DFT results

According to r2SCAN meta-GGA, the point defect V_S× in Ba4NaSiS4 (space group I-4, tetragonal) (S-rich chemical potentials) has a formation energy of 4.69 eV.
According to HSE06 hybrid DFT, In15Y15LiAsO48 (space group P1, triclinic) has a magnetic moment of 0.00 μB/atom.
At the r2SCAN meta-GGA level, RbSc2OTe2 (space group P4/mmm) shows a formation energy of -2.04 eV/atom.
According to r2SCAN meta-GGA, RuReTiSc2BaGe (space group P4/nmm, tetragonal) has a magnetic moment of 0.00 μB/atom.
At the HSE06 hybrid DFT level, Th2N2Po (space group I4/mmm, tetragonal) shows a theoretical band gap of 1.97 eV.
According to r2SCAN meta-GGA, Y18Al13Zr18N27 (space group P-3m1) (no spin) has a volume of 15.2 Å³/atom.
At the r2SCAN+rVV10 level, Bi2InNaCs2 (space group Ibam, orthorhombic) shows a theoretical least direct gap of 0.75 eV.
At the r2SCAN meta-GGA level, MnCo5N2 (space group Cmmm) shows a density of 7.77 g/cm³, a cohesive energy of 4.56 eV/atom and a states at Fermi level of 0.385 per eV per atom.
According to r2SCAN meta-GGA, Sn3GeP4O16 (space group P21, monoclinic) has a volume of 13.3 Å³/atom.
According to r2SCAN+rVV10, the point defect V_Hg× in Hg3CuBr7 (space group R-3, rhombohedral) (Hg-rich chemical potentials) has a formation energy of 1.40 eV.
According to r2SCAN meta-GGA, the (0001) surface plane of ThSc2CsAsTe3 (space group P-3m1, trigonal) has a surface energy of 0.34 J/m2.
At the r2SCAN meta-GGA level, Ga2AgLiO4 (space group P-3m1, trigonal) shows a shear modulus of 55 GPa and a Young's modulus of 148 GPa.
According to HSE06 hybrid DFT, V12BeCa3O32 (space group P1, triclinic) has a volume of 13.4 Å³/atom.
At the r2SCAN+rVV10 level, AlNdBa2O5 (space group P21, monoclinic) (remark: 4f moments left out) shows a magnetic moment of 0.00 μB/atom.
According to HSE06 hybrid DFT, BaLiTeF (space group P4/nmm, tetragonal) has a theoretical band gap of 3.39 eV.
At the r2SCAN meta-GGA level, the (100) surface plane of Ta2Sr7O12 (space group P2/c, monoclinic) (remark: on (100), C next to Sr, H to O) shows an energy of CH4's fragments side by side in r2SCAN of 0.68 eV.